DFT results

Within scalar-relativistic r2SCAN, an isolated system of one neutral tin atom and one neutral lutetium atom (lowest electronic state found, spin-unrestricted) is found to have an expectation value of the S² operator with the atoms 0.4 Å apart of 3.76, an expectation value of the S² operator with the atoms 0.45 Å apart of 3.76, an expectation value of the S² operator with the atoms 0.5 Å apart of 3.76, an expectation value of the S² operator with the atoms 0.6 Å apart of 3.78, an expectation value of the S² operator with the atoms 0.7 Å apart of 3.76 and an expectation value of the S² operator with the atoms 0.8 Å apart of 3.77.
Within scalar-relativistic r2SCAN, an isolated system of one neutral nitrogen atom and one neutral scandium atom (lowest electronic state found, spin-unrestricted) (remark: the basis may hold a barely bound electron too tightly) is found to have an expectation value of the S² operator with the atoms 0.5 Å apart of 1.00.
an isolated pair of neutral Rh and Ir atoms (lowest electronic state found, spin-unrestricted) was studied in scalar-relativistic r2SCAN, where its expectation value of the S² operator with the atoms 0.4 Å apart equals 6.01, its expectation value of the S² operator with the atoms 0.45 Å apart equals 2.41, its expectation value of the S² operator with the atoms 0.5 Å apart equals 2.02, its expectation value of the S² operator with the atoms 0.6 Å apart equals 6.01, its expectation value of the S² operator with the atoms 0.7 Å apart equals 2.63 and its expectation value of the S² operator with the atoms 0.8 Å apart equals 2.20.
Within scalar-relativistic r2SCAN, an isolated system of one neutral lithium atom and one neutral scandium atom (lowest electronic state found, spin-unrestricted) is found to have an expectation value of the S² operator with the atoms 1.3 Å apart of 2.08, an expectation value of the S² operator with the atoms 1.4 Å apart of 2.10, an expectation value of the S² operator with the atoms 1.5 Å apart of 2.12, an expectation value of the S² operator with the atoms 1.6 Å apart of 2.14, an expectation value of the S² operator with the atoms 1.8 Å apart of 2.19 and an expectation value of the S² operator with the atoms 2 Å apart of 2.23.
Within scalar-relativistic r2SCAN, an isolated system of one neutral niobium atom and one neutral antimony atom (lowest electronic state found, spin-unrestricted) is found to have an expectation value of the S² operator with the atoms 2.4 Å apart of 2.48.
Within scalar-relativistic r2SCAN, an isolated pair of neutral O and Pd atoms (lowest electronic state found, spin-unrestricted) is found to have an expectation value of the S² operator with the atoms 0.2 Å apart of 2.02, an expectation value of the S² operator with the atoms 0.25 Å apart of 2.01, an expectation value of the S² operator with the atoms 0.3 Å apart of 2.01, an expectation value of the S² operator with the atoms 0.35 Å apart of 2.01, an expectation value of the S² operator with the atoms 0.4 Å apart of 2.01 and an expectation value of the S² operator with the atoms 0.45 Å apart of 2.01.
Within scalar-relativistic r2SCAN, an isolated pair of neutral Fe and Y atoms (lowest electronic state found, spin-unrestricted) is found to have an expectation value of the S² operator with the atoms 1.2 Å apart of 0.75, an expectation value of the S² operator with the atoms 1.3 Å apart of 0.75, an expectation value of the S² operator with the atoms 1.4 Å apart of 0.75, an expectation value of the S² operator with the atoms 1.5 Å apart of 0.75, an expectation value of the S² operator with the atoms 1.6 Å apart of 0.76 and an expectation value of the S² operator with the atoms 1.8 Å apart of 1.12.
an isolated system of one neutral tantalum atom and one neutral bismuth atom (lowest electronic state found, spin-unrestricted) was studied in scalar-relativistic r2SCAN, where its expectation value of the S² operator with the atoms 1.6 Å apart equals 2.57, its expectation value of the S² operator with the atoms 1.8 Å apart equals 2.01, its expectation value of the S² operator with the atoms 2 Å apart equals 2.01, its expectation value of the S² operator with the atoms 2.2 Å apart equals 2.04 and its expectation value of the S² operator with the atoms 2.4 Å apart equals 2.17.